First-principles data

We ran optB88-vdW//r2SCAN+rVV10 on the reaction SiH3Me → SiCH5* + H* (SiH3Me = methylsilane) on dried a-SiO2 with strained, exposed Si sites and 1.4 free OH/nm² (1.45 nm² cell) (remark: r2SCAN+rVV10 missed its lab check on barriers; one patch of a glass that a learned potential made; the slab has a lower form) and found that its ΔE‡ (from the adsorbed state) is 0.46 eV and its apparent activation energy relative to the separated reactants is -0.09 eV.
When the reaction SiHCl3(g) → SiCl3* + H* (dissociative adsorption) at neighbouring atoms of two dimers in one row (bare Si and bare Si) on H-terminated Si(001)-(2×1) except at the reaction site (2.36 nm² cell) is calculated with rev-vdW-DF2//r2SCAN+rVV10 (remark: r2SCAN+rVV10 missed its lab check on barriers), the transition-state energy relative to the adsorbed state is -0.03 eV, the TS energy vs. separated reactants is -0.43 eV, the reverse activation barrier Ea(rev) is 2.22 eV and the effective energy barrier (largest climb from any state to any later state on the path) is 0.00 eV.